When TiI* + H* → Ti* + HI* on the aluminum-terminated (110) surface of Al₃Ti is calculated with harmonic transition-state theory on r2SCAN+rVV10//rev-vdW-DF2 (remark: the same calculation in rev-vdW-DF2 missed its lab check on barriers), the log10 of the site-normalized backward rate constant in s⁻¹ at unit coverages, 300 °C is 12.6.
When the dissociation of Ru(acac)2* into Ru(acac)* and acac* on the Ru(101̄1) surface (acac: acetylacetonate) is calculated with harmonic transition-state theory on optB88-vdW//rev-vdW-DF2 (remark: the same calculation in rev-vdW-DF2 missed its lab check on barriers; close to its periodic image, so may depend on the cell's size; no saddle, and the path may rise further), the log10 of the site-normalized backward rate constant in s⁻¹ at unit coverages, 300 °C is -0.1.
When the dissociation of Ni(CO)₄* into Ni(CO)₃* and CO* on the Ni/Si-terminated NiSi(111) surface precovered with 5.2 Si atoms per nm² (in-plane cell area 1.16 nm²) is calculated with harmonic transition-state theory on RPBE//rev-vdW-DF2 (remark: the barrier may be far too high, as the top wasn't joined to the reactant; no saddle, as the path falls straight to the products), the log10 of the site-normalized backward rate constant in s⁻¹ at unit coverages, 300 °C is -3.5 and the log₁₀ of the surface reaction probability per collision from the gas phase at 300 °C is -19.0.
We ran harmonic transition-state theory on r2SCAN+rVV10//rev-vdW-DF2 on the reaction SiH3OC(CH3)(CHC(CH3)(O))* → SiH2OC(CH3)(CHC(CH3)(O))* + H* on Co/Si-terminated CoSi(100) (remark: the same calculation in rev-vdW-DF2 missed its lab check on barriers; it probably has a faster way to split; the slab's lower magnetic state isn't used) and found that its log10 of the site-normalized backward rate constant in s⁻¹ at unit coverages, 300 °C is 7.7 and its log₁₀ of the surface reaction probability per collision from the gas phase at 300 °C is 0.0.
When the elementary step Al(C₂H₅)I* + * → AlI* + C₂H₅* on Al-terminated Al₃Ta(110) is calculated with harmonic transition-state theory on optB88-vdW//rev-vdW-DF2 (remark: the same calculation in rev-vdW-DF2 missed its lab check on barriers; the surface itself rearranges; the saddle has no imaginary mode on a rigid slab), the log10 of the site-normalized backward rate constant in s⁻¹ at unit coverages, 300 °C is 9.8.
When SiH₃Br(a) → SiH₃(a) + Br(a) on Si-terminated C54-TiSi₂(111) with 17.6 atoms/nm² of predeposited Si (in-plane cell area 1.36 nm²) is calculated with harmonic transition-state theory on RPBE//rev-vdW-DF2 (remark: the surface itself rearranges; the layer rearranges into a lower form than its reference; the layer has a lower arrangement that the search missed; counts from the reactant's rearranged layer; the search may have missed a lower arrangement of the layer), the log10 of the site-normalized backward rate constant in s⁻¹ at unit coverages, 300 °C is -5.9.
We ran harmonic transition-state theory on RPBE//rev-vdW-DF2 on SiF₂I₂(ads) → SiF₂I(ads) + I(ads) on Si-terminated IrSi(011) (axes b < a < c) and found that its log10 of the site-normalized backward rate constant in s⁻¹ at unit coverages, 300 °C is -4.2 and its log₁₀ of the surface reaction probability per collision from the gas phase at 300 °C is -9.3.
When breakdown of W(C₂H₅)F₅ already adsorbed on tungsten (110) into WF₅* and C₂H₅* is calculated with harmonic transition-state theory on optB88-vdW//rev-vdW-DF2 (remark: the same calculation in rev-vdW-DF2 missed its lab check on barriers; only an estimate, as no saddle converged; a reactant or product has no intact minimum), the log10 of the site-normalized backward rate constant in s⁻¹ at unit coverages, 300 °C is 0.0.
We ran harmonic transition-state theory on optB88-vdW//rev-vdW-DF2 on the reaction Al(EtCp)I* → Al(EtCp)* + I* on Al/Ni-terminated NiAl(110) (remark: the same calculation in rev-vdW-DF2 missed its lab check on barriers; no saddle was found on the path) and found that its log10 of the site-normalized backward rate constant in s⁻¹ at unit coverages, 300 °C is 9.8.
We ran harmonic transition-state theory on RPBE//rev-vdW-DF2 on Co(tmeda)Cl₂* + Al(CH₃)₃* → Co(tmeda)Cl* + Al(CH₃)₃Cl* on the Al/Co-terminated CoAl(110) surface (tmeda: tetramethylethylenediamine) (remark: the program warned about an electronic state; only an estimate, as no saddle converged; further bonds break past the saddle) and found that its log10 of the site-normalized backward rate constant in s⁻¹ at unit coverages, 300 °C is -14.4.
We ran harmonic transition-state theory on RPBE//rev-vdW-DF2 on SiCl₃CH₃* decomposition to CH₃* + SiCl₃* on an Si-terminated PtSi(011) slab with axes labelled so that b < a < c and found that its log10 of the site-normalized backward rate constant in s⁻¹ at unit coverages, 300 °C is -13.5 and its log₁₀ of the surface reaction probability per collision from the gas phase at 300 °C is -22.5.
When the bond-breaking step that turns adsorbed AlH(CH₃)₂F into adsorbed AlH(CH₃)₂ plus fluorine adatom on Al/Rh-terminated RhAl(110) is calculated with harmonic transition-state theory on optB88-vdW//rev-vdW-DF2 (remark: the same calculation in rev-vdW-DF2 missed its lab check on barriers; a bond is so stretched that an adsorbate may be little more than its pieces), the log10 of the site-normalized backward rate constant in s⁻¹ at unit coverages, 300 °C is 9.3.
When the reaction AlBr3* → AlBr2* + Br* on Mo(110) is calculated with harmonic transition-state theory on RPBE//rev-vdW-DF2 (remark: the barrier may be too low, as DFT didn't follow the whole path; no saddle, as the path falls straight to the products; a reactant or product has no intact minimum), the log10 of the site-normalized backward rate constant in s⁻¹ at unit coverages, 300 °C is 8.2.
When loss of one Cl atom from adsorbed SiCl₃I to the surface, forming SiCl₂I* and Cl*, on Si-terminated TaSi₂(101̄2) is calculated with harmonic transition-state theory on RPBE//rev-vdW-DF2, the log10 of the site-normalized backward rate constant in s⁻¹ at unit coverages, 300 °C is -0.3 and the log₁₀ of the surface reaction probability per collision from the gas phase at 300 °C is -13.1.
When *SiH₂OCH(CH₂N(CH₃)₂)(CH₃) → *SiHOCH(CH₂N(CH₃)₂)(CH₃) + *H over Ni(111) is calculated with harmonic transition-state theory on r2SCAN+rVV10//rev-vdW-DF2 (remark: the same calculation in rev-vdW-DF2 missed its lab check on barriers), the log10 of the site-normalized backward rate constant in s⁻¹ at unit coverages, 300 °C is 10.3.
When the TiI₄* + AlI₃* ⟶ AlI₄* + TiI₃* step at the Al-terminated γ-TiAl (110) slab is calculated with harmonic transition-state theory on optB88-vdW//rev-vdW-DF2 (remark: the same calculation in rev-vdW-DF2 missed its lab check on barriers; close to its periodic image, so may depend on the cell's size; only an estimate, as no saddle converged; a reactant or product has no intact minimum), the log10 of the site-normalized backward rate constant in s⁻¹ at unit coverages, 300 °C is 7.3.